{"formula": "tetragonal Cu₂Y₂Li", "sg": "P4/mbm", "case": "pressurized to 8 GPa", "xc": "mBEEF", "calculated VBM–CBM gap [eV]": 0.0}
{"formula": "Rb2CaSe2O8", "sg": "R-3m", "case": "-2.25% biaxial strain in the (0001) plane, other dimensions held", "xc": "HSE06 hybrid DFT", "⟨d_NN⟩ [Å]": 1.861, "shortest Ca–neighbor distance in the first coordination shell [Å]": 2.500, "longest Ca bond length in the first coordination shell [Å]": 2.500}
{"formula": "orthorhombic In₂Co", "sg": "Fddd", "xc": "r²SCAN+rVV10", "density of states within about 0.4 eV of the Fermi energy [states/eV per atom]": 0.859}
{"formula": "rhombohedral AlCu₃Ni₃Ru", "sg": "R3m", "xc": "r2SCAN meta-GGA", "formation enthalpy [eV atom⁻¹]": 0.0}
{"formula": "monoclinic Ni₃Fe₅Mn₂", "sg": "P2/m", "xc": "DFT (PBEsol)", "remark": "doubtful", "volume [Å^3/atom]": 11}
{"formula": "monoclinic HfIn₂SiO₇", "sg": "Cm", "case": "+1.6% uniaxial deformation along [001]", "xc": "GW (G0W0 from HSE06)", "calculated VBM–CBM gap [eV]": 5.2}
{"formula": "RbLiSe", "sg": "P4/nmm", "case": "+2.4% uniaxial strain along [100], other dimensions held", "xc": "DFT (PBEsol)", "frequency of the lowest Γ-point optical mode (negative values denote imaginary frequencies) [cm⁻¹]": 65.57, "average electronic part of the relative permittivity": 4.190, "static refractive index n(0) averaged over directions": 2.047}
{"formula": "Mg4Pd3Cd", "sg": "R-3m", "xc": "PET-MAD-S 1.6 (machine-learned potential)", "elastic modulus C44 [GPa]": 25.20, "Poisson's ratio (Voigt–Reuss–Hill average)": 0.347, "longitudinal wave speed c_L in a polycrystal [km s⁻¹]": 4.272, "polycrystalline transverse sound velocity [km s⁻¹]": 2.066, "Debye temperature derived from elastic moduli [K]": 270.4}
{"formula": "trigonal Pd₂CoW₂Si₄", "sg": "P3m1", "xc": "HSE06 hybrid DFT", "calculated VBM–CBM gap [eV]": 0.0}
{"formula": "tetragonal PdCoTi₄", "sg": "P4/mmm", "xc": "DFT (PBEsol)", "density of states within about 0.2 eV of the Fermi energy [states/eV per atom]": 0.782, "near-E_F spin polarization [%]": 2.93, "G_Hill [GPa]": 58.79, "Young's modulus (Voigt–Reuss–Hill average) [GPa]": 156.8, "elastic modulus C11 [GPa]": 236.4, "elastic modulus C12 [GPa]": 102.5}
{"formula": "orthorhombic Cd₃Be₂Se₄Te", "sg": "Imm2", "xc": "HSE06 hybrid DFT", "volume [Å^3/atom]": 25}
{"formula": "hexagonal NiSrO₃", "sg": "P6₃/mmc", "case": "pressurized to 3 GPa", "xc": "HSE06 hybrid DFT", "calculated lowest direct band-gap energy E_dir [eV]": 3.204, "median optical transition energy E_med [eV]": 5.490}
{"formula": "monoclinic Zn₂HgTe₃", "sg": "Cc", "xc": "HSE06 hybrid DFT", "formation enthalpy [eV atom⁻¹]": -0.5}
{"formula": "tetragonal AlInZrV", "sg": "P4mm", "xc": "DFT (PBEsol)", "density of states within about 0.2 eV of the Fermi energy [states/eV per atom]": 0.695}
{"formula": "orthorhombic Co₆FePt", "sg": "Cmmm", "xc": "PET-OMat-S (machine-learned potential)", "G_Hill [GPa]": 85.32, "Young's modulus (Voigt–Reuss–Hill average) [GPa]": 220.4, "Poisson's ratio (Voigt–Reuss–Hill average)": 0.292, "longitudinal wave speed c_L in a polycrystal [km s⁻¹]": 5.199, "polycrystalline transverse sound velocity [km s⁻¹]": 2.819, "Debye temperature derived from elastic moduli [K]": 412.6}
{"formula": "tetragonal PbPd₇P₂", "sg": "I4/mmm", "case": "ε_biax = +2.4% in the (001) plane, all other strains zero", "xc": "MS-B86bl", "remark": "doubtful", "density of states within about 0.2 eV of the Fermi energy [states/eV per atom]": 0.478}
{"formula": "hexagonal AuAgCa₂As₂", "sg": "P6̄m2", "xc": "r2SCAN meta-GGA", "density of states within about 0.2 eV of the Fermi energy [states/eV per atom]": 0.022}
{"formula": "hexagonal Mg₂NCl", "sg": "P6̄m2", "xc": "DFT (PBEsol)", "remark": "doubtful: it includes the strain energy of another functional's geometry", "formation enthalpy [eV atom⁻¹]": -0.4}
{"formula": "tetragonal W₃MoNb₁₂", "sg": "I4/mmm", "case": "+0.5% isotropic strain within the (001) plane", "xc": "r2SCAN meta-GGA", "calculated VBM–CBM gap [eV]": 0.0}
{"formula": "Mg2Ni2Al", "sg": "Immm", "xc": "HSE06 hybrid DFT", "density of states within about 0.2 eV of the Fermi energy [states/eV per atom]": 0.326}
{"formula": "orthorhombic Sn₄CuLiZrHf", "sg": "Pmm2", "xc": "optB86b-vdW", "volume [Å^3/atom]": 20}
{"formula": "monoclinic FeTaScGe₂", "sg": "C2/m", "xc": "HSE03", "calculated VBM–CBM gap [eV]": 0.0}
{"formula": "tetragonal Ga₂Fe₅Si", "sg": "I4/mmm", "xc": "r2SCAN meta-GGA", "density of states within about 0.2 eV of the Fermi energy [states/eV per atom]": 0.971, "near-E_F spin polarization [%]": -49.10, "largest local magnetic moment (spin contribution) [μB]": 2.559}
{"formula": "monoclinic Co₃Ru₂Mn", "sg": "C2/m", "xc": "HSE06 hybrid DFT", "total magnetic moment per atom [μB/atom]": 1.9}